| crystal | space group | case | functional | lattice thermal conductivity [W/(m K)] | isotopically pure lattice thermal conductivity [W/(m K)] | lattice thermal conductivity in 100 nm grains [W/(m K)] | lattice thermal diffusivity [mm²/s] | isochoric heat capacity [MJ/(m³ K)] | heat capacity weighted anharmonic linewidth percent of frequency |
|---|---|---|---|---|---|---|---|---|---|
| LaGaOS₂ | Pca2₁, No. 29 | at 600 kelvin | r2SCAN meta-GGA | 2.5 | 2.5 | 1.9 | 1.3 | 1.98 | 3.2 |